Q: What does MACE-MPA-0 (machine-learned potential) give for BaPbLaPO$_{6}$ (F-43m)?
A: The volume is 14.0 Å³ per atom.

Task: estimate the DFT-PBEsol result for SeS (P4/mmm).
Answer: density 4.819 g/cm³, mean distance to the nearest neighbour 2.643 Å, mean distance from Se to its 6 nearest neighbours 2.675 Å and mean distance from S to its 6 nearest neighbours 2.675 Å
In the lab, SeS (phase not stated) shows a density of 3.2 g/cm³.

Q: What does EAM (force field) give for L12 AlCu$_{3}$?
A: The volume is 12.0 Å³ per atom.

Q: What does SevenNet-0 (machine-learned potential) give for a neutral H vacancy ($\mathrm{V_{H}}$) in cubic perovskite LiBaH$_{3}$ (40-atom cell, chemical potentials of the pure elements)?
A: The formation energy is 0.65 eV.

Q: What does SevenNet-l3i5 (machine-learned potential) give for ordered W$_{0.6}$Mo$_{0.4}$ (Fmmm)?
A: The volume is 16.1 Å³ per atom.

Task: estimate the DFT-PBEsol result for the (010) surface of TiW5 (Cmmm) (6.7 Å film).
Answer: density of states within about 0.2 eV of the Fermi level 0.926 states/eV per atom

Task: estimate the HSE06@PBE result for Bi2Sb2Se3Te3 (Pm).
Answer: calculated band gap 0.23 eV

Task: estimate the MACE-MPA-0 (machine-learned potential) result for In$_{2}$SiGeO$_{7}$ (Cm).
Answer: bulk modulus 129 GPa

Task: estimate the WC result for Mn$_{2}$NiPd$_{3}$Ge$_{3}$ (Amm2).
Answer: density of states within about 0.4 eV of the Fermi level 0.540 states/eV per atom, spin polarisation near the Fermi level -48.42 % and largest spin moment on one atom 3.443 μB

Q: What does MACE-MPA-0 (machine-learned potential) give for ordered MgSn$_{0.5}$Ge$_{0.5}$O$_{3}$ (R3)?
A: The shear modulus (Hill average) is 80.56 GPa, the Young's modulus (Hill average) is 205.0 GPa, the highest zone-centre vibration of the computed cell is 633.5 cm⁻¹, the energy of mixing from MgSnO3 and MgGeO3 in the R-3 structure is 18.55 meV/atom, the Poisson's ratio (Hill average) is 0.272 and the longitudinal speed of sound in a polycrystal is 7.092 km/s.

Task: estimate the DFT-PBEsol result for a Cr-on-Nb substitution ($\mathrm{Cr_{Nb}}$) in TaNbC (P3m1) (on 1 of 9 sublattice sites).
Answer: lattice constant a 3.088 Å, lattice constant c 4.908 Å, mean distance from the doped site to its 3 nearest neighbours 2.046 Å and change in volume per atom -1.446 %

Task: estimate the DFT (LDA) result for a free-standing 2D crystal of PbO (P4/nmm) (4-layer-thick film).
Answer: calculated band gap 1.22 eV
When bulk PbO (litharge (α, tetragonal), P4/nmm) is measured, the band gap is 1.9 eV.